First-principles data

Compound  Symmetry  Case  Functional  Remark  Result
ScGe2SbTe5  P3m1  -  HSE  -  calculated max. energy gap near E_F 0.675 eV; calculated E_LUMO − E_HOMO 0.675 eV
beta-GaAlO3 (100)  C2/m  11.9 Å thick film  DFT-LDA  doubtful: it includes the strain energy of another functional's geometry  surface formation energy 0.76 J m⁻²
GeS  -  lead-on-germanium substitution (Pb(Ge)) in a sheet, 1-in-16 replacement  GGA-PBE  -  calculated max. energy gap near E_F 1.704 eV; calculated E_LUMO − E_HOMO 1.704 eV
ordered CdSe0.25Te0.75 (010)  Cm  9.2 Å thick film  r2SCAN+D3(BJ)  -  ionization energy 5.77 eV
Sc2CSe (11-20)  P3m1  3.8 Å thick film  GGA-PBE  -  ionization energy 4.72 eV
Co3Si2 (11-20)  P-6m2  7.5 Å thick film  MACE-MPA-0 (machine-learned potential)  -  surface formation energy 1.80 J m⁻²
K2MgH4  I4/mmm  Sr substituting for K, under +3.6% of biaxial strain in the (001) plane, 1 in 18  GGA-PBEsol  -  unit-cell parameter a 4.135 Å; unit cell dimension c 13.18 Å; average distance from the dopant site to its 9 nearest neighbors 2.609 Å; ΔV/V (per-atom volumes) 0.003 %
TiVSi4  F222  -  GGA-PBE  -  average DOS within approximately ±0.2 eV of the Fermi level 0.340 states/eV per atom
ordered Si1.5Ge0.5C (100)  Imm2  9.6 Å thick film  GGA-PBEsol  -  electron affinity χ 4.75 eV
MnP  -  (100) film, approximately 8 Å thick, with Te on the outermost P sites  GGA-PBE  -  average DOS within approximately ±0.2 eV of the Fermi level 0.714 states/eV per atom; spin polarization near the Fermi level -36.60 %; highest spin magnetic moment among all atomic sites 2.754 μ_B
LuTlAsCl  R3m  sheet, 1 layer  SevenNet-0+D3(BJ) (machine-learned potential)  -  cleavage energy 0.29 J m⁻²
Zn2Cd3SSe2Te2  Cm  -  PET-OMat-S (machine-learned potential)  -  compression modulus 45 GPa